{"formula": "Co3 Cu4 Pt1", "sg": "P2/m", "xc": "PET-OMat-S (machine-learned potential)", "bulk modulus B [GPa]": 164}
{"formula": "Hf2 In4 O12 Pb1", "sg": "P1", "xc": "PET-MAD-S 1.6 (machine-learned potential)", "bulk modulus B [GPa]": 179}
{"formula": "Zr3Ta5N8", "sg": "Amm2", "xc": "GGA-PBEsol", "bulk modulus B [GPa]": 322}
{"formula": "ordered Zn₀.₂Hg₀.₈S₀.₄Se₀.₆", "sg": "I-4m2", "xc": "SevenNet-l3i5 (machine-learned potential)", "bulk modulus B [GPa]": 48}
{"formula": "Ge1 O6 Pb1 Se1", "sg": "P312", "xc": "r²SCAN", "bulk modulus B [GPa]": 125}
{"formula": "C2 Ti1 V2", "sg": "R-3m", "xc": "PET-OMAD-S (machine-learned potential)", "bulk modulus B [GPa]": 219}
{"formula": "Hf1 Mn2 P2", "sg": "I4/mmm", "xc": "HSE06", "bulk modulus B [GPa]": 233}
{"formula": "Cu3 Ni1 Pt2", "sg": "P3m1", "xc": "SevenNet-l3i5 (machine-learned potential)", "bulk modulus B [GPa]": 215}
{"formula": "MoPt2S4Te2", "sg": "C2/m", "xc": "PET-OMat-S (machine-learned potential)", "bulk modulus B [GPa]": 24}
{"formula": "ordered LiTaSe₀.₅Te₁.₅", "sg": "P3m1", "xc": "GGA-PBEsol", "bulk modulus B [GPa]": 60}
{"formula": "P1 S2 Y3", "sg": "C2/m", "case": "C2/m ordered phase", "xc": "MACE-MPA-0 (machine-learned potential)", "bulk modulus B [GPa]": 84}
{"formula": "Hf4IrZn3", "sg": "Pmmm", "xc": "HISS", "bulk modulus B [GPa]": 143}
{"formula": "Au3 Si1", "sg": "Pm-3m", "xc": "HSE06", "bulk modulus B [GPa]": 134}
{"formula": "In4 N1 P3", "sg": "P3m1", "xc": "GGA-PBEsol", "bulk modulus B [GPa]": 74}
{"formula": "Pb3 Se2 Sn1 Te2", "sg": "Cmmm", "xc": "GFN1-xTB (tight binding)", "bulk modulus B [GPa]": 97}
{"formula": "Ca4 Pb2 Zn1", "sg": "R-3m", "xc": "GGA-PBEsol", "bulk modulus B [GPa]": 33}
{"formula": "C₇H₄Cl₂Se", "sg": "P2₁/m", "xc": "rVV10", "bulk modulus B [GPa]": 14}
{"formula": "N6 Sr1", "sg": "Fddd", "expt.": "bulk modulus 26 GPa", "xc": "PET-OMat-S (machine-learned potential)", "bulk modulus B [GPa]": 36}
{"formula": "KNiCl₃ (potassium nickel trichloride)", "sg": "Pm-3m", "case": "with the lattice vectors of KHgCl₃", "xc": "r²SCAN", "bulk modulus B [GPa]": 10}
{"formula": "Cs1 H1 Sn1", "sg": "P2₁/m", "xc": "GGA-PBEsol", "bulk modulus B [GPa]": 12}
{"formula": "Ni2Au", "sg": "P-3m1", "xc": "PET-OMat-S (machine-learned potential)", "bulk modulus B [GPa]": 169}
{"formula": "NbW2MoS8", "sg": "P3m1", "xc": "r2SCAN+rVV10", "bulk modulus B [GPa]": 58}
{"formula": "Be1 Hg1 Se4 Sn1", "sg": "I-4", "xc": "GGA-PBEsol", "bulk modulus B [GPa]": 38}
{"formula": "ordered HfTe₀.₅Se₀.₅", "sg": "P-6m2", "xc": "SevenNet-l3i5 (machine-learned potential)", "bulk modulus B [GPa]": 116}
{"formula": "Ni3Ga", "sg": "I4/mmm", "xc": "HSE06", "bulk modulus B [GPa]": 195}
{"formula": "Al1 Cd1 P1 S1", "sg": "R3m", "xc": "PET-OMAD-S (machine-learned potential)", "bulk modulus B [GPa]": 72}
{"formula": "Ca3 Ga4 Sn2", "sg": "C2/m", "xc": "PET-OMat-S (machine-learned potential)", "bulk modulus B [GPa]": 41}
{"formula": "CdPo (cadmium polonide)", "sg": "F-43m", "xc": "HSE06", "bulk modulus B [GPa]": 34}
{"formula": "Ir4 Pt5", "sg": "I4/mmm", "xc": "PET-OMat-S (machine-learned potential)", "bulk modulus B [GPa]": 266}
{"formula": "Ca1 In7 Ir2", "sg": "I4/mmm", "xc": "r²SCAN", "bulk modulus B [GPa]": 77}
{"formula": "Cd2 Ge1 Te4", "sg": "I-42m", "xc": "MACE-MPA-0 (machine-learned potential)", "bulk modulus B [GPa]": 19}
{"formula": "Li1 Nb1 S2", "sg": "P-6m2", "xc": "GGA-PBEsol", "bulk modulus B [GPa]": 88}